DFT results

## amorphous InGaZnO4, 19 O atoms (those within 4 Å of the defect) at an O vacancy holding one H (charge -1; as H on metal; the missing O was bonded to 2 In, 1 Ga and 1 Zn; nearest metals In at 1.6 Å, In at 2.0 Å, Zn at 2.2 Å, Ga at 3.3 Å and Ga at 3.4 Å)
r2SCAN results
remark: not checked against measurements; a learned potential made the glass; metals trap two of the electrons, and in HSE06 such forms are almost never as stable as charge +1; without the cell's charged background, about 0.2 eV higher per unit of positive charge
mean initial-state O 1s core-level shift (CLS) in binding energy vs. the same atoms without the defect: 0.01 eV